Calculated properties

InAl5N6 [P3m1], at 20 GPa
functional: SCAN
calculated band gap: 1.92 eV

cadmium manganese telluride (CdMnTe2) [Cm, monoclinic]
functional: PBE
maximum atom-resolved spin moment: 4.152 Bohr magnetons

AgCrS2 [R-3m], on the lattice of AuCrS2
functional: PBEsol
net spin moment: 0.00 μ_B/atom

elpasolite Cs2LiLaCl6 [Fm-3m, cubic]
functional: WC
calculated band gap: 4.53 eV